Task: estimate the DFT (PBE) result for a two-dimensional crystal of Sn3S5Se.
Answer: lattice constant a 6.454 Å and height between the outermost atoms 3.108 Å

Task: estimate the DFT (PBEsol) result for Si at the Sb position in a sheet of BiSbTe3 (under +0.8% of biaxial strain in its plane, 14.3% Si).
Answer: calculated widest gap near the Fermi level 0.270 eV and calculated gap between filled and empty levels 0.026 eV

Task: estimate the DFT (PBEsol) result for N at the O position (site 1 of 3) in monoclinic ordered Ge0.25Si0.75O2 [#12] (12.5% N).
Answer: net spin moment of the cell 1 μB and largest spin moment on one atom 0.544 μB

Q: What does DFT (PBEsol) give for a neutral Pd vacancy in orthorhombic PdScSb [#44] (under +0.75% of biaxial strain in the (110) plane (on the ordered crystal's own axes), 24-atom cell)?
A: The mean outward shift of the defect site's first shell of neighbours is -0.083 Å and the largest shift of a host atom is 0.133 Å.

Q: What does HSE03 give for NaV3O8 [P21/m]?
A: The calculated widest gap near the Fermi level is 2.741 eV and the calculated gap between filled and empty levels is 2.741 eV.

Task: estimate the DFT (PBE) result for the (11-20) surface of trigonal AlScYN3 [#156] (7.9 Å film) (remark: doubtful: it includes the strain energy of another functional's geometry).
Answer: surface energy 2.01 J/m2

Task: estimate the DFT (PBE) result for tetragonal TiScN2 [#123] (remark: doubtful: it includes the strain energy of another functional's geometry).
Answer: energy of mixing from TiN and ScN in the Fm-3m structure 25.42 meV/atom

Task: estimate the DFT-LDA result for hexagonal Ge3C [#186].
Answer: density of states within about 0.2 eV of the Fermi level 0.174 states/eV per atom